Calculated properties

r2SCAN predicts that the (110) surface of LaPtAuGa2 [P4/nmm] (8.7 Å film) has an average nearest-neighbor distance of 2.643 angstrom, a slab thickness between the outermost nuclei of 7.053 angstrom and a smallest interatomic separation of 2.464 angstrom.